Relaxed structures from a DFT study of Hf on Si's site near the interface of HfO2 on Si(001)

They can include metastable forms and reference structures, such as a clean host or a free molecule. Learned potentials proposed many of the starting structures, and made any amorphous part.

A periodic cell (H4Hf40O90Si103, charge +1, net moment 1 μB), relaxed in r2SCAN:
237
Lattice="10.8885 0 0 0 10.8885 0 -0.3885 -0.5417 31.6355" pbc="T T T"
O 1.127 4.149 0.204
O 1.281 9.252 0.162
Si 5.261 10.65 0.207
Si 0.087 10.347 0.426
Si 2.335 3.042 0.503
Si 7.458 3.129 0.719
Si 2.399 8.176 0.68
Si 5.92 5.01 0.85
Si 0.036 5.221 0.775
Si 1.208 1.234 1.655
Si 6.524 1.221 1.71
Si 9.322 9.257 1.765
Si 3.958 9.473 1.818
Si 9.317 3.982 1.945
Si 3.973 4.056 1.861
Si 6.956 6.795 2.005
Si 1.231 6.725 2.06
Si 8.006 10.761 3.038
Si 10.757 2.543 3.137
Si 2.574 -0.043 3.15
Si 5.251 2.579 3.198
Si 5.364 8.099 3.156
Si 2.659 5.371 3.299
Si 10.686 8.092 3.286
Si 8.086 5.351 3.409
Si 9.36 1.214 4.491
Si 1.229 3.953 4.535
Si 6.689 9.47 4.524
Si 3.906 1.266 4.589
Si 6.642 3.937 4.595
Si 4.012 6.763 4.589
Si 1.223 9.474 4.553
Si 9.444 6.718 4.71
Si 5.318 -0.087 5.907
Si 10.724 -0.089 5.91
Si 2.567 2.632 5.944
Si 8.037 2.583 5.91
Si 5.316 5.35 5.947
Si 2.597 8.102 5.913
Si 8.021 8.112 5.942
Si -0.071 5.325 5.967
Si 1.192 1.276 7.281
Si 6.672 1.257 7.301
Si 3.934 4.003 7.309
Si 9.4 3.972 7.266
Si 1.268 6.719 7.312
Si 6.675 6.734 7.289
Si 3.955 9.45 7.275
Si 9.385 9.45 7.312
Si 2.58 -0.078 8.613
Si 8.054 5.367 8.61
Si 5.297 8.08 8.643
Si 8.025 -0.09 8.685
Si 5.312 2.636 8.655
Si 10.747 2.642 8.653
Si 2.603 5.365 8.699
Si 10.757 8.078 8.652
Si 3.915 1.274 10.002
Si 9.395 1.298 10.021
Si 1.211 3.995 10.038
Si 6.691 4.033 9.977
Si 3.974 6.73 10.046
Si 9.395 6.703 10.014
Si 6.636 9.433 10.028
Si 1.246 9.453 9.99
Si -0.097 -0.056 11.344
Si 8.05 2.704 11.349
Si 5.258 -0.081 11.376
Si 2.576 2.629 11.396
Si -0.133 5.366 11.407
Si 5.343 5.351 11.385
Si 7.984 8.033 11.36
Si 2.597 8.107 11.369
Si 6.607 1.386 12.628
Si 9.384 9.448 12.588
Si 3.964 3.991 12.73
Si 1.271 6.731 12.73
Si 1.224 1.284 12.798
Si 9.394 4.021 12.798
Si 6.661 6.683 12.814
Si 3.915 9.446 12.792
Si 8.014 0.002 13.807
Si -0.169 8.112 13.965
Si 5.301 2.659 14.14
Si 2.673 5.375 14.102
Si 5.254 8.046 14.143
Si 2.577 -0.066 14.196
Si -0.097 2.691 14.172
Si 8.029 5.33 14.219
Si 6.711 9.558 15.16
Si 9.26 1.288 15.297
Si 9.499 6.734 15.422
Si 1.151 9.39 15.433
Si 1.333 4.061 15.529
Si 3.987 1.275 15.575
Si 6.619 3.989 15.621
Si 3.95 6.694 15.641
Si 8.149 8.317 16.444
Si 10.364 10.588 16.555
Si 0.366 5.842 16.733
Si 2.013 7.593 16.664
Si 5.576 -0.045 16.751
Si 7.706 2.255 16.794
Si 2.937 2.94 16.901
Si 5.162 5.178 17.114
O 9.219 9.468 17.211
O 6.665 1.064 17.349
O 7.023 7.628 17.357
O 4.046 4.001 17.583
O 10.616 0.437 18.016
H 8.418 2.8 17.977
O 5.016 9.86 17.971
H 2.194 8.031 18.067
O 2.365 2.311 18.3
O 0.006 5.417 18.255
O 5.735 5.747 18.55
Hf 5.963 7.998 19.016
Hf 9.248 10.239 19.287
O 7.704 9.017 19.41
Hf 1.003 1.417 19.465
O 1.666 10.307 19.544
O 3.893 7.869 19.597
Hf 3.663 9.989 19.693
O 10.593 2.864 19.812
O 8.114 0.917 19.856
O 4.353 1.047 19.924
O 8.582 6.173 19.853
O 5.981 3.037 19.995
Hf 10.123 4.882 19.99
Hf 3.98 3.153 20.265
O 10.106 8.762 20.327
Hf 6.818 4.956 20.433
O 2.513 4.559 20.534
O 5.467 9.689 20.616
Hf 6.275 0.817 20.722
O 8.505 3.801 20.669
O 6.505 7.131 20.734
O 10.493 0.4 20.769
O 2.124 2.001 21.098
O 4.83 5.05 21.122
Hf 8.365 7.853 21.13
Hf 3.336 6.613 21.156
Hf 9.207 2.023 21.376
Hf 0.859 9.617 21.48
O 0.363 5.331 21.564
O 1.533 7.677 21.614
O 2.945 10.085 21.628
O 7.567 9.999 21.88
O 7.26 1.941 22.131
O 4.184 2.831 22.326
Hf 1.642 3.857 22.303
O 9.159 6.421 22.417
O 4.414 7.653 22.352
O 6.912 4.976 22.509
O 5.202 0.426 22.608
O -0.23 2.887 22.553
Hf 3.154 0.89 22.75
Hf 5.66 9.12 22.752
O 10.22 8.814 22.908
O 3.073 5.403 23
Hf 0.179 6.824 23.027
O 1.074 -0.141 23.228
O 7.413 8.028 23.209
O 9.274 0.807 23.305
Hf 5.061 4.542 23.279
O 2.028 2.331 23.717
Hf 8.61 9.833 23.668
Hf 6.58 1.461 23.952
Hf 7.833 6.095 23.983
Hf 0.191 1.562 24.09
O 0.866 5.091 24.106
O 3.252 -0.28 24.443
O 1.672 7.737 24.384
O 6.61 10.367 24.434
O 5.717 6.038 24.531
O 6.292 3.337 24.559
O 4.915 8.61 24.762
O 9.947 6.752 24.857
O 8.642 4.502 25.043
Hf 2.635 5.999 25.013
O 3.758 4.235 25.187
Hf 1.594 9.616 25.245
O 4.94 1.421 25.409
O 7.93 1.428 25.581
O 0.11 2.925 25.616
O 8.81 9.67 25.661
O 0.684 0.473 25.785
Hf 10.513 4.917 25.804
Hf 4.715 10.324 25.85
O 7.632 7.071 25.853
Hf 5.662 7.326 26.122
Hf 7.662 3.241 26.348
Hf 4.321 2.953 26.532
O 1.432 5.717 26.618
O 3.675 6.843 26.555
Hf 9.377 7.869 26.552
O 0.301 8.799 26.713
O 2.979 9.576 26.748
O 5.97 4.196 26.995
O 6.152 9.274 27.046
Hf 7.925 -0.1 27.247
Hf 0.364 1.851 27.368
O 2.446 2.784 27.384
O 9.419 3.562 27.391
O 9.87 6.096 27.529
O 4.411 0.491 27.84
O 6.954 1.795 27.834
O 9.706 0.601 27.855
O 6.024 6.775 28.144
Hf 2.405 6.838 28.224
O 8.856 9.023 28.159
O 1.333 0.322 28.516
Hf -0.161 9.799 28.698
O 4.665 3.057 28.849
Hf 3.038 10.051 28.776
Hf 5.721 4.957 28.871
O 3.654 5.386 28.914
O 0.389 3.104 29.015
Hf 10.02 4.744 28.997
O 4.12 8.386 28.998
O 1.529 8.588 29.008
O 6.862 -0.35 29.138
Hf 5.603 1.235 29.217
Hf 2.377 3.724 29.18
O 1.144 5.486 29.217
Hf 6.213 8.578 29.251
O 7.824 4.788 29.421
O 7.668 7.504 30.181
O 4.236 0.02 30.481
O 10.164 10.203 30.552
O 2.647 2.442 30.67
H 7.265 2.334 30.849
O 5.721 5.131 30.931
O 9.79 5.356 31.063
Hf 7.776 5.934 31.133
H 2.626 6.943 31.143
O 5.777 8.954 31.192

A periodic cell (H4Hf40O90Si103), relaxed in r2SCAN:
237
Lattice="10.8885 0 0 0 10.8885 0 -0.3885 -0.5417 31.6355" pbc="T T T"
O 1.01 4.093 0.174
O 1.256 9.189 0.195
Si 4.883 10.803 0.283
Si 0.083 10.318 0.426
Si 2.268 3.028 0.492
Si 2.354 8.1 0.702
Si 7.405 3.041 0.769
Si 5.958 4.953 0.813
Si 10.811 5.161 0.754
Si 1.192 1.206 1.642
Si 9.251 9.136 1.606
Si 6.347 1.22 1.771
Si 3.926 4.073 1.809
Si 3.96 9.318 1.873
Si 9.252 3.918 1.978
Si 1.14 6.663 2.051
Si 6.762 6.676 2.14
Si 7.927 10.668 2.945
Si 10.723 2.488 3.145
Si 2.569 10.805 3.128
Si 5.188 2.642 3.239
Si 10.626 8.096 3.24
Si 2.6 5.338 3.284
Si 5.274 8.016 3.303
Si 8.064 5.31 3.456
Si 9.274 1.147 4.436
Si 1.187 3.912 4.533
Si 1.18 9.446 4.525
Si 6.662 9.439 4.534
Si 3.865 1.252 4.584
Si 6.599 3.93 4.644
Si 3.898 6.698 4.663
Si 9.422 6.718 4.702
Si 5.286 -0.1 5.901
Si 7.993 2.533 5.901
Si 2.517 8.087 5.939
Si 10.669 10.771 5.878
Si 2.52 2.599 5.95
Si 5.261 5.323 5.991
Si 10.783 5.306 5.957
Si 7.989 8.085 5.951
Si 9.359 3.944 7.246
Si 1.133 1.247 7.268
Si 6.633 1.229 7.311
Si 3.888 3.961 7.33
Si 1.211 6.693 7.331
Si 6.631 6.722 7.299
Si 3.912 9.434 7.266
Si 9.352 9.427 7.311
Si 2.536 -0.096 8.603
Si 10.706 2.626 8.645
Si 8.016 5.342 8.599
Si 5.257 8.074 8.645
Si 7.993 -0.113 8.687
Si 5.275 2.607 8.667
Si 2.563 5.343 8.705
Si 10.71 8.057 8.665
Si 3.873 1.249 10.002
Si 9.36 1.283 10.017
Si 1.171 3.975 10.038
Si 6.657 4.016 9.974
Si 3.939 6.716 10.043
Si 9.348 6.681 10.014
Si 1.211 9.435 9.987
Si 6.6 9.418 10.032
Si -0.127 -0.068 11.338
Si 8.019 2.692 11.346
Si 5.221 -0.096 11.378
Si 2.542 2.614 11.393
Si 5.313 5.342 11.379
Si 10.72 5.352 11.405
Si 7.948 8.018 11.362
Si 2.565 8.095 11.367
Si 6.575 1.377 12.622
Si 9.354 9.437 12.581
Si 3.935 3.982 12.72
Si 1.238 6.722 12.723
Si 1.196 1.268 12.796
Si 9.363 4.008 12.795
Si 6.626 6.674 12.813
Si 3.881 9.433 12.794
Si 7.989 -0.002 13.797
Si 10.694 8.108 13.961
Si 5.274 2.656 14.132
Si 2.648 5.371 14.088
Si 5.225 8.04 14.144
Si 2.547 -0.076 14.2
Si -0.12 2.68 14.164
Si 8.002 5.326 14.21
Si 6.685 9.557 15.15
Si 9.242 1.277 15.288
Si 9.469 6.732 15.412
Si 1.12 9.382 15.44
Si 1.311 4.058 15.511
Si 3.966 1.272 15.568
Si 6.596 3.988 15.609
Si 3.921 6.685 15.635
Si 8.121 8.316 16.435
Si 10.325 10.572 16.563
Si 5.567 -0.035 16.745
Si 0.338 5.834 16.711
Si 1.986 7.58 16.662
Si 7.697 2.264 16.777
Si 2.916 2.943 16.884
Si 5.147 5.18 17.105
O 9.177 9.462 17.205
O 6.655 1.079 17.328
O 6.978 7.617 17.317
O 4.038 3.991 17.584
O 10.568 0.423 18.019
H 8.407 2.809 17.96
O 5.016 9.883 17.966
H 2.166 7.999 18.07
O -0.02 5.401 18.225
O 2.337 2.329 18.283
O 5.723 5.749 18.532
Hf 5.968 8.006 19.006
Hf 9.192 10.261 19.311
O 7.692 8.999 19.375
Hf 0.971 1.419 19.451
O 1.677 10.328 19.535
O 3.913 7.934 19.566
Hf 3.685 10.039 19.706
O 10.546 2.858 19.772
O 8.568 6.166 19.826
O 8.063 0.946 19.892
O 4.316 1.108 19.917
O 5.96 3.049 20.041
Hf 10.105 4.879 19.972
Hf 3.916 3.217 20.16
O 10.099 8.777 20.29
Hf 6.825 4.984 20.449
O 2.475 4.615 20.451
O 5.488 9.788 20.641
O 8.493 3.807 20.675
O 6.51 7.146 20.728
O 10.47 0.405 20.776
Hf 6.227 0.966 20.777
O 4.806 5.112 21.042
O 2.063 2.015 21.052
Hf 3.329 6.677 21.122
Hf 8.372 7.871 21.148
Hf 9.206 2.041 21.389
O 0.353 5.322 21.532
O 1.522 7.693 21.547
Hf 0.859 9.627 21.463
O 2.951 10.104 21.632
O 7.675 9.908 21.833
O 7.302 1.984 22.212
O 3.999 2.961 22.203
Hf 1.681 3.868 22.271
O 4.439 7.711 22.324
O 9.143 6.389 22.402
O -0.217 2.892 22.543
O 6.886 4.956 22.516
O 5.228 0.533 22.649
Hf 3.182 0.92 22.724
O 10.229 8.777 22.839
Hf 5.707 9.165 22.752
O 3.007 5.532 22.904
Hf 0.175 6.81 22.978
O 1.079 -0.148 23.228
Hf 4.962 4.624 23.18
O 7.416 7.998 23.227
O 9.246 0.834 23.379
O 2.053 2.332 23.686
Hf 8.66 9.812 23.654
Hf 7.845 6.06 24.015
Hf 6.789 1.512 24.116
Hf 0.218 1.568 24.081
O 0.875 5.106 24.067
O 1.645 7.807 24.321
O 5.748 3.192 24.396
O 6.756 10.408 24.354
O 3.306 -0.136 24.498
O 5.75 6.011 24.534
O 9.944 6.696 24.819
O 4.969 8.665 24.763
O 3.626 4.36 24.997
Hf 2.594 6.104 24.987
O 8.538 4.485 25.259
Hf 1.631 9.658 25.266
O 0.277 2.948 25.558
O 8.889 9.664 25.645
O 8.034 1.66 25.745
O 0.717 0.495 25.775
O 5.266 1.276 25.789
Hf 10.566 4.894 25.782
O 7.671 7.102 25.843
Hf 4.665 10.279 25.976
Hf 5.701 7.3 26.111
Hf 4.452 3.069 26.18
O 3.689 6.884 26.533
Hf 9.445 7.842 26.542
O 1.447 5.736 26.596
O 0.349 8.804 26.666
O 2.959 9.621 26.803
Hf 7.856 3.393 26.921
O 5.91 4.176 26.979
O 6.162 9.225 27.023
Hf 8.055 -0.033 27.185
Hf 0.507 1.886 27.355
O 2.733 2.766 27.355
O 9.828 3.504 27.409
O 9.945 6.074 27.54
O 9.812 0.63 27.824
O 7.131 1.814 28.036
O 6.061 6.8 28.138
O 8.97 8.959 28.142
O 4.544 0.235 28.277
Hf 2.513 6.853 28.26
O 1.378 0.327 28.508
Hf -0.133 9.793 28.679
O 7.898 4.49 28.786
Hf 5.879 4.932 28.943
O 3.783 5.372 28.919
O 7.166 -0.388 28.972
O 0.632 3.099 29.032
Hf 10.232 4.743 29.023
O 1.492 8.536 29.021
Hf 2.962 10.06 29.047
O 4.065 8.317 29.061
Hf 6.1 8.718 29.094
Hf 2.623 3.669 29.167
O 1.274 5.485 29.244
O 4.953 3.026 29.275
Hf 5.868 1.155 29.404
O 7.276 7.718 30.373
O 10.212 10.191 30.541
O 2.673 2.449 30.717
O 5.604 10.072 30.723
H 7.361 2.232 30.93
O 3.188 -0.26 30.997
O 6.11 5.187 31.004
O 9.619 5.33 31.05
H 2.597 6.877 31.17
Hf 7.849 6.45 31.576

A periodic cell (H4Hf40O90Si103, charge -1, net moment 1 μB), relaxed in r2SCAN:
237
Lattice="10.8885 0 0 0 10.8885 0 -0.3885 -0.5417 31.6355" pbc="T T T"
O 1.352 9.25 0.149
O 1.076 4.091 0.182
Si 5.316 10.5 0.249
Si 0.127 10.32 0.434
Si 2.306 2.994 0.492
Si 7.506 3.06 0.732
Si 2.418 8.135 0.692
Si 6.018 4.96 0.824
Si 10.87 5.145 0.779
Si 9.317 9.101 1.594
Si 6.564 1.137 1.695
Si 1.21 1.206 1.674
Si 3.993 4.033 1.778
Si 3.965 9.407 1.872
Si 9.307 3.931 2.006
Si 1.217 6.667 2.031
Si 6.808 6.703 2.138
Si 8.053 10.641 2.973
Si 5.262 2.539 3.144
Si 10.762 2.495 3.173
Si 10.683 8.063 3.237
Si 2.578 10.817 3.164
Si 2.67 5.318 3.259
Si 5.297 8.045 3.27
Si 8.086 5.315 3.461
Si 9.349 1.129 4.473
Si 1.244 3.918 4.535
Si 1.211 9.425 4.541
Si 6.709 9.432 4.524
Si 3.923 1.246 4.579
Si 6.636 3.874 4.597
Si 3.949 6.697 4.641
Si 9.462 6.704 4.708
Si 8.033 2.513 5.9
Si 2.578 2.6 5.947
Si 2.559 8.063 5.937
Si 8.029 8.078 5.95
Si 5.332 10.776 5.899
Si 10.723 10.754 5.911
Si -0.062 5.298 5.962
Si 5.306 5.296 5.954
Si 9.398 3.929 7.245
Si 1.191 1.242 7.275
Si 6.67 1.219 7.317
Si 3.931 3.965 7.329
Si 1.248 6.684 7.34
Si 6.671 6.697 7.284
Si 3.954 9.418 7.263
Si 9.383 9.418 7.326
Si 2.582 -0.11 8.605
Si 10.745 2.613 8.644
Si 8.055 5.329 8.596
Si 5.295 8.051 8.635
Si 8.023 -0.121 8.695
Si 5.311 2.601 8.665
Si 2.6 5.337 8.709
Si 10.743 8.046 8.669
Si 3.907 1.242 10.004
Si 9.39 1.277 10.022
Si 1.202 3.969 10.041
Si 6.689 4.012 9.975
Si 3.97 6.711 10.048
Si 9.381 6.671 10.02
Si 1.242 9.429 9.99
Si 6.627 9.405 10.033
Si -0.101 -0.076 11.334
Si 8.045 2.687 11.344
Si 5.248 -0.104 11.374
Si 2.571 2.603 11.387
Si -0.137 5.346 11.405
Si 5.341 5.333 11.375
Si 7.977 8.008 11.356
Si 2.591 8.087 11.366
Si 6.594 1.373 12.62
Si 9.377 9.429 12.579
Si 3.963 3.97 12.716
Si 1.269 6.711 12.731
Si 1.219 1.262 12.792
Si 9.388 4.005 12.795
Si 6.652 6.667 12.809
Si 3.903 9.431 12.794
Si 8.006 -0.012 13.774
Si 10.715 8.101 13.942
Si 5.291 2.647 14.122
Si 2.676 5.356 14.075
Si 5.246 8.032 14.131
Si 2.564 -0.079 14.192
Si -0.099 2.673 14.155
Si 8.021 5.321 14.201
Si 6.694 9.564 15.138
Si 9.248 1.273 15.268
Si 9.484 6.739 15.397
Si 1.126 9.383 15.426
Si 1.327 4.061 15.505
Si 3.975 1.275 15.567
Si 6.607 3.985 15.599
Si 3.94 6.674 15.621
Si 8.133 8.323 16.412
Si 10.333 10.576 16.539
Si 1.999 7.576 16.63
Si 5.574 -0.033 16.729
Si 0.349 5.842 16.687
Si 7.706 2.258 16.751
Si 2.926 2.951 16.878
Si 5.16 5.179 17.093
O 9.186 9.469 17.204
O 6.666 1.075 17.327
O 7.009 7.634 17.332
O 4.049 3.994 17.602
H 8.423 2.8 17.934
O 10.574 0.436 18.003
H 2.19 8 18.037
O 5.018 9.89 17.966
O -0.03 5.415 18.208
O 2.343 2.352 18.294
O 5.737 5.76 18.525
Hf 5.963 8.027 18.987
Hf 9.188 10.273 19.285
Hf 0.958 1.431 19.432
O 7.676 9.031 19.395
O 1.657 10.339 19.536
O 3.898 7.945 19.565
Hf 3.667 10.046 19.689
O 10.539 2.873 19.774
O 8.055 0.948 19.889
O 4.292 1.121 19.917
Hf 10.097 4.899 19.947
O 8.566 6.198 19.851
O 5.934 3.065 20.044
Hf 3.89 3.231 20.133
O 10.077 8.8 20.299
O 2.443 4.625 20.448
Hf 6.805 5.013 20.43
O 8.473 3.824 20.639
O 5.459 9.804 20.64
O 6.494 7.176 20.725
O 10.455 0.425 20.771
Hf 6.21 0.985 20.763
O 4.779 5.136 21.023
O 2.042 2.026 21.051
Hf 3.296 6.689 21.109
Hf 8.351 7.899 21.164
Hf 9.186 2.063 21.368
O 0.318 5.333 21.534
Hf 0.827 9.646 21.463
O 1.482 7.711 21.554
O 2.922 10.126 21.627
O 7.618 9.934 21.874
O 7.289 2.01 22.191
O 3.971 2.991 22.199
Hf 1.656 3.877 22.263
O 4.409 7.712 22.314
O 9.111 6.408 22.43
O -0.242 2.893 22.547
O 6.864 5.003 22.497
O 5.211 0.572 22.627
Hf 3.171 0.945 22.703
Hf 5.675 9.177 22.732
O 2.968 5.547 22.898
O 10.168 8.797 22.853
Hf 0.136 6.825 22.983
Hf 4.948 4.65 23.163
O 7.379 8.013 23.246
O 1.029 -0.16 23.25
O 9.196 0.844 23.413
O 2.027 2.331 23.686
Hf 8.601 9.821 23.701
Hf 7.81 6.072 24.034
Hf 6.764 1.547 24.099
Hf 0.184 1.575 24.085
O 0.829 5.121 24.073
O 1.61 7.817 24.324
O 5.812 3.279 24.381
O 6.656 10.42 24.374
O 3.279 -0.169 24.455
O 5.724 6.027 24.546
O 4.933 8.643 24.746
O 9.912 6.728 24.849
O 3.599 4.364 24.967
Hf 2.554 6.109 24.978
Hf 1.614 9.677 25.23
O 8.499 4.49 25.28
O 5.157 1.335 25.58
O 0.237 2.956 25.558
O 8.79 9.698 25.701
O 0.716 0.512 25.79
O 7.956 1.611 25.788
Hf 10.52 4.911 25.794
O 7.638 7.123 25.861
Hf 4.725 10.312 25.888
Hf 5.664 7.324 26.112
Hf 4.387 3.073 26.153
O 3.657 6.862 26.523
O 1.411 5.743 26.598
Hf 9.403 7.875 26.568
O 0.308 8.838 26.665
O 2.989 9.604 26.753
Hf 7.814 3.336 26.922
O 5.866 4.094 27.007
O 6.149 9.254 27.064
Hf 7.977 -0.08 27.348
Hf 0.467 1.904 27.361
O 2.681 2.828 27.367
O 9.796 3.51 27.403
O 9.901 6.096 27.553
O 9.786 0.647 27.866
O 4.459 0.435 27.961
O 7.076 1.748 28.084
O 6.008 6.726 28.098
O 8.929 9.05 28.174
Hf 2.497 6.828 28.257
O 1.406 0.336 28.515
Hf -0.101 9.825 28.69
O 7.868 4.42 28.785
Hf 3.063 10.04 28.807
O 3.747 5.373 28.947
Hf 10.176 4.745 29.025
Hf 5.868 4.907 28.958
O 4.095 8.31 28.983
O 1.538 8.57 28.982
O 0.578 3.1 29.051
O 6.893 -0.442 29.201
Hf 2.571 3.672 29.201
O 1.23 5.485 29.248
Hf 6.19 8.514 29.214
Hf 5.616 1.189 29.346
O 4.855 3.075 29.323
O 7.703 7.392 29.986
O 4.263 -0.126 30.546
O 10.238 10.204 30.55
O 2.625 2.323 30.676
H 7.436 2.313 30.891
O 6.129 5.209 31.001
O 9.634 5.278 31.078
H 2.674 6.918 31.161
O 5.806 8.777 31.213
Hf 7.915 6.433 31.549

A periodic cell (H4Hf40O90Si103, charge -1, net moment 1 μB), relaxed in r2SCAN:
237
Lattice="10.8885 0 0 0 10.8885 0 -0.3885 -0.5417 31.6355" pbc="T T T"
O 1.401 9.404 0.116
O 1.226 4.177 0.261
Si 5.285 10.664 0.358
Si 0.208 10.456 0.543
Si 2.466 3.133 0.572
Si 7.462 3.215 0.702
Si -0.002 5.198 0.67
Si 2.419 8.229 0.684
Si 5.966 5.141 0.774
Si 1.312 1.35 1.665
Si 6.545 1.319 1.755
Si 7.027 6.93 1.824
Si 9.401 9.393 1.842
Si 9.331 4.01 1.936
Si 4.08 4.183 1.893
Si 3.993 9.433 1.903
Si 1.18 6.747 1.976
Si 8.042 -0.019 3.098
Si 10.768 2.593 3.144
Si 2.596 -0.018 3.164
Si 5.259 2.66 3.244
Si 5.424 8.033 3.173
Si 2.651 5.446 3.271
Si 8.036 5.434 3.305
Si 10.711 8.104 3.289
Si 9.382 1.297 4.541
Si 1.241 4.013 4.525
Si 6.695 9.495 4.51
Si 3.921 1.307 4.602
Si 6.681 4.012 4.597
Si 3.989 6.812 4.609
Si 1.222 9.504 4.561
Si 9.407 6.737 4.672
Si 5.332 -0.056 5.911
Si 10.728 -0.052 5.928
Si 2.568 2.679 5.945
Si 8.046 2.656 5.94
Si 5.309 5.389 5.949
Si 2.59 8.146 5.94
Si 8.028 8.151 5.937
Si 10.807 5.375 5.951
Si 1.197 1.319 7.291
Si 6.679 1.298 7.308
Si 3.939 4.037 7.32
Si 9.41 4.031 7.289
Si 1.252 6.757 7.321
Si 6.671 6.778 7.29
Si 3.959 9.492 7.29
Si 9.386 9.481 7.324
Si 2.582 -0.038 8.626
Si 8.052 5.417 8.623
Si 8.022 -0.057 8.694
Si 5.311 2.667 8.666
Si 10.748 2.682 8.667
Si 2.595 5.398 8.703
Si 5.297 8.117 8.656
Si 10.749 8.11 8.672
Si 3.913 1.308 10.019
Si 9.39 1.331 10.031
Si 6.691 4.071 9.984
Si 9.389 6.742 10.04
Si 1.243 9.487 10.002
Si 6.633 9.468 10.045
Si 1.211 4.03 10.055
Si 3.968 6.763 10.054
Si -0.106 -0.026 11.349
Si 5.248 -0.052 11.388
Si 2.572 2.659 11.407
Si 8.041 2.736 11.354
Si -0.135 5.398 11.421
Si 5.337 5.381 11.388
Si 2.589 8.133 11.378
Si 7.978 8.07 11.377
Si 6.595 1.419 12.634
Si 9.379 9.481 12.603
Si 3.969 4.012 12.737
Si 1.276 6.751 12.75
Si 1.218 1.307 12.805
Si 9.39 4.046 12.805
Si 6.652 6.712 12.821
Si 3.903 9.472 12.804
Si 8.003 0.034 13.789
Si 10.713 8.134 13.948
Si 5.288 2.677 14.137
Si 2.679 5.392 14.092
Si 5.24 8.065 14.143
Si 2.558 -0.044 14.2
Si -0.103 2.711 14.171
Si 8.018 5.355 14.209
Si 6.69 9.597 15.142
Si 9.242 1.309 15.288
Si 9.49 6.764 15.4
Si 1.124 9.41 15.43
Si 1.333 4.09 15.52
Si 3.976 1.293 15.579
Si 6.608 4.007 15.608
Si 3.943 6.701 15.642
Si 8.127 8.338 16.397
Si 10.325 10.592 16.528
Si 1.998 7.606 16.637
Si 5.572 -0.02 16.739
Si 0.353 5.87 16.691
Si 7.694 2.277 16.769
Si 2.927 2.965 16.886
Si 5.161 5.188 17.095
O 9.178 9.483 17.201
O 6.653 1.094 17.347
O 7.009 7.637 17.323
O 4.053 4.002 17.625
O 10.577 0.43 18.006
H 8.402 2.822 17.957
H 2.189 8.049 18.039
O 5.022 9.884 17.974
O -0.032 5.418 18.208
O 2.364 2.353 18.316
O 5.752 5.755 18.532
Hf 5.971 8.001 18.981
Hf 9.195 10.245 19.274
Hf 0.962 1.401 19.42
O 7.685 8.998 19.405
O 1.66 10.31 19.535
O 3.905 7.909 19.573
Hf 3.669 10.009 19.679
O 10.547 2.846 19.778
O 8.558 6.168 19.847
O 8.052 0.908 19.896
O 4.284 1.085 19.933
Hf 10.092 4.868 19.927
O 5.931 3.028 20.037
Hf 3.882 3.194 20.091
O 10.086 8.767 20.284
O 2.441 4.583 20.445
Hf 6.8 4.981 20.418
O 8.467 3.787 20.623
O 5.459 9.777 20.643
O 6.492 7.151 20.736
O 10.46 0.392 20.769
Hf 6.207 0.96 20.765
O 4.777 5.096 21.016
O 2.032 1.98 21.051
Hf 3.308 6.649 21.106
Hf 8.357 7.863 21.153
Hf 9.184 2.031 21.357
O 0.314 5.292 21.518
Hf 0.831 9.606 21.451
O 1.486 7.668 21.552
O 2.922 10.089 21.626
O 7.611 9.892 21.886
O 7.295 1.968 22.201
O 3.971 2.932 22.171
Hf 1.644 3.824 22.24
O 4.394 7.682 22.327
O 9.108 6.353 22.417
O 6.857 4.933 22.49
O 5.219 0.53 22.644
O -0.25 2.847 22.55
Hf 3.18 0.91 22.689
Hf 5.682 9.135 22.719
O 10.154 8.745 22.83
O 2.976 5.478 22.897
Hf 0.132 6.781 22.965
Hf 4.939 4.553 23.15
O 7.381 7.96 23.246
O 1.035 -0.227 23.264
O 9.2 0.785 23.413
O 2.026 2.28 23.669
Hf 8.602 9.769 23.695
Hf 7.814 6.008 24.002
Hf 0.189 1.517 24.074
Hf 6.764 1.488 24.104
O 0.817 5.073 24.052
O 1.591 7.777 24.323
O 5.768 3.179 24.366
O 6.654 10.369 24.396
O 3.295 -0.209 24.475
O 5.716 5.958 24.502
O 9.909 6.681 24.836
O 4.958 8.605 24.754
Hf 2.545 6.043 24.94
O 3.601 4.31 25.023
Hf 1.63 9.636 25.223
O 8.5 4.426 25.254
O 0.246 2.904 25.532
O 5.173 1.294 25.697
O 8.807 9.634 25.701
O 0.713 0.454 25.797
O 7.976 1.524 25.791
Hf 10.501 4.842 25.778
O 7.629 7.064 25.842
Hf 4.725 10.267 25.909
Hf 5.642 7.22 26.033
Hf 4.383 3.035 26.254
O 3.626 6.882 26.455
Hf 9.394 7.783 26.549
O 1.39 5.702 26.563
O 0.309 8.802 26.703
O 2.979 9.587 26.788
Hf 7.82 3.269 26.916
O 5.932 4.091 26.903
O 6.177 9.172 27.102
Hf 8.047 -0.139 27.323
Hf 0.489 1.88 27.343
O 2.573 2.671 27.337
O 9.806 3.427 27.374
O 9.879 6.04 27.527
O 9.822 0.558 27.879
O 4.587 0.183 28.039
O 7.113 1.617 28.094
O 5.99 6.658 28.054
Hf 2.44 6.723 28.176
O 8.973 8.979 28.177
O 1.399 0.26 28.608
O 3.714 5.224 28.621
Hf -0.06 9.715 28.638
O 7.82 4.304 28.752
O 4.803 2.9 28.943
Hf 5.844 4.821 28.931
Hf 3.044 9.985 28.862
Hf 10.169 4.682 29.043
Hf 6.02 8.403 29.034
O 1.526 8.491 28.992
O 0.567 3.004 29.081
O 4.026 8.2 29.067
Hf 2.538 3.607 29.165
O 1.26 5.4 29.196
Hf 5.656 1.151 29.368
O 7.075 10.323 29.379
O 7.629 7.59 30.008
O 4.235 -0.116 30.577
O 9.954 9.992 30.626
O 2.785 2.43 30.743
H 7.281 2.31 30.846
O 5.415 5.005 30.823
O 9.811 5.144 30.915
Hf 8.014 9.105 31.018
H 2.647 7.006 31.144
O 5.98 9.072 31.312
